Computed values

[HSE06] Cl8Li2MnNa4 in No. 139 (remark: doubtful: it includes the strain energy of another functional's geometry): ΔH_mix relative to Na6MnCl8 (Fm-3m) and Li6MnCl8 (Fm-3m) = 21.93 meV/atom